* polar orthorhombic (Pca21) ZrO2 with Y on 6.25% of the cation sites and compensating vacancies on 1.56% of the O sites, (001) film at 0% biaxial strain, one quasi-random Zr30Y2O63 cell, uniform polarization reversal with oxygen crossing the cation planes, through Pbcm: r2SCAN meta-GGA (remark: not checked against measurements) switching barrier 147.5 meV per formula unit, energy of the reversed state relative to the start, with the dopants left in place 2.6 meV per formula unit, spontaneous polarization (half the charge switched along c) 67.9 μC/cm²
* tetragonal SrTiO3 (I4/mcm), Mg on Ti's site, charge -1, spin 1/2, about C1 symmetry, nucleus: O with 2 Ti at 1.90 to 2.06 Å and 4 Sr at 2.75 to 2.79 Å, 5.18 Å from the atom with the most spin: DD-PBE0 on HSE06 geometries (remark: this charge is never the stable one; some of the distortion may be the host's own) isotropic ¹⁷O hyperfine coupling a -5.05 MHz, axial ¹⁷O hyperfine coupling b (A∥ = a + 2b) -7.19 MHz, net spin on the atom (in its Voronoi cell) 0.043 electrons
* tetragonal In (I4/mmm, No. 139), body-centred tetragonal structure, in tension along [110], other stresses relaxed: RPBE (remark: the same calculation in r2SCAN missed its lab check; in r2SCAN the structure is unstable, or nearly so, even before it's strained; the functionals may not fail in the same way; earlier instabilities weren't tested; the crystal gives way abruptly) ideal tensile strength (first peak of the true stress) 2.12 GPa
* Mo (Im-3m), in shear on (112) along [11-1], other stresses relaxed: r2SCAN meta-GGA (remark: past the first instability in r2SCAN) shortest Mo-Mo distance (among the unstrained crystal's neighbours, at the highest stress) 2.63 Å, longest Mo-Mo distance (among the unstrained crystal's neighbours, at the highest stress) 3.43 Å
* gas-phase protolysis Ir(MeCp)(cod) + HCOOH → Ir(HCOO)(cod) + MeCpH, MeCpH: 1-methylcyclopentadiene, cod: 1,5-cyclooctadiene: PBE0-D3(BJ)//ωB97X-D3(BJ) (remark: the same calculation in ωB97M-V missed its lab check on transition metals' reaction enthalpies) reaction enthalpy at 298 K 94.3 kJ/mol
* hcp Re (10-15)[1-210] symmetric tilt boundary: PBEsol + Landauer transport (remark: the same calculation in r2SCAN missed its lab check; may depend on the cell's size) specific resistance 1.08 fΩ m², mean electron reflection probability 61.4 %, Landauer conductance per area 0.5677 ×10¹⁵ S/m²
* fragmentation of surface-bound Co(CO)3(NO) into surface-bound Co(CO)2(NO) and CO on silicon-terminated CoSi2(111) with 16.1 predeposited silicon atoms per square nanometer, lateral cell area: 1.12 nm²: r2SCAN+rVV10//rev-vdW-DF2 (remark: the same calculation in rev-vdW-DF2 missed its lab check on clean surfaces' barriers) activation barrier from the adsorbed reactant 1.26 eV, reverse activation barrier from the separately adsorbed products 0.66 eV, energy of the transition state relative to the gas-phase reactant 0.17 eV
* adsorbed AlCl on Al/Sc-terminated Al3Sc(111): RPBE//rev-vdW-DF2 (remark: the same calculation in rev-vdW-DF2 missed its lab check on binding energies) harmonic free energy of adsorption at 10 Pa (200 °C) -0.63 eV, harmonic free energy of adsorption at 10 Pa (300 °C) -0.40 eV, harmonic free energy of adsorption at 10 Pa (400 °C) -0.17 eV
* gaseous Zn(OAc)2, name: bis(acetato)zinc: binary-encounter-Bethe (BEB) theory on Hartree-Fock orbitals with an ωB97M-V threshold (remark: not checked against measurements) total electron-impact ionization cross section at 100 eV 16.4 Å², total electron-impact ionization cross section at 200 eV 14.2 Å², total electron-impact ionization cross section at 500 eV 9.07 Å², total electron-impact ionization cross section at 1000 eV 5.73 Å²
* gas-phase dissociative ionization e⁻ + W(tBu)F5 → WF5 + tBu⁺ + 2 e⁻: B2GP-PLYP-D3(BJ)//ωB97X-D3(BJ) (remark: not checked against measurements) thermochemical threshold energy at 0 K 8.59 eV
* Ta(NH)Br_ad + H_ad → Ta(NH)_ad + HBr_ad on TaN(10-11) (ε phase, N-terminated): optB88-vdW//rev-vdW-DF2 (remark: the same calculation in rev-vdW-DF2 missed its lab check; only an estimate, as no saddle converged; the top lies below the separated reactants or products) activation barrier from the separately adsorbed reactants 2.62 eV
* amorphous In-Ga-Zn oxide (In:Ga:Zn = 1:1:4), In atom (bonded to 6 O at 2.11 to 2.27 Å), defect-free, quenched sample 4: r2SCAN meta-GGA (remark: such values missed their lab check, which had only other elements; a learned potential made the glass) quadrupole coupling C_Q of ¹¹⁵In 113 MHz, field-gradient asymmetry η 0.73
* sinoite (Si2ON2), interstitial gold atom, best-case growth conditions for incorporation, μ_Au = 0 eV with the elemental standard state as zero: r2SCAN with HSE06 band edges (remark: a lower state may be missing; the defect may not keep this charge in a larger cell; an unsure finite-size correction; not checked against measurements) formation energy with Fermi level at valence band top (charge +3) 1.55 eV
* unsupported monoclinic θ-Al2O3(001) film (C2/m, 6 cation layers), Miller indices referred to a 11.8 × 2.9 × 5.6 Å cell, 2×1 surface cell, 3 HF adsorbed per 34 Å² cell on each surface: one-shot HSE06 on r2SCAN+rVV10 orbitals and geometries (remark: not checked against measurements) surface energy (mean of both faces, relative to the crystal and free HF at 0 K) -0.99 J/m2, energy relative to the bulk α (corundum, R-3c) phase and free HF at 0 K -131.7 meV per cation, energy of the crystal that it was cut from relative to the bulk α (corundum, R-3c) phase 45.1 meV per cation, energy change from the bare film (per HF taken up, negative if favorable) -2.379 eV
* reaction GeCl3(NC4H8)(g) → GeCl3(g) + NC4H8(g), ligand: pyrrolidino: B2GP-PLYP-D3(BJ)//ωB97X-D3(BJ) (remark: not checked against measurements) bond dissociation energy at 0 K 3.16 eV
* gaseous tetramethoxysilane (Si(OMe)4), O atom (bonded to C and Si; one of 4 alike), isolated molecular species: HSE06 ΔSCF on r2SCAN+rVV10 geometries core-level O 1s binding energy (from the vacuum level, calibrated to one measured line) 537.98 eV, core-level O 1s binding-energy shift (relative to O bonded to 2 H in gaseous H2O) -1.92 eV